Within r2SCAN, with independent particles, VP6O12 in R-3 is found to have an imaginary refractive index k of the film at 365 nm of 0.73 and a thin-film refractive index (n) at λ = 365 nm of 2.38.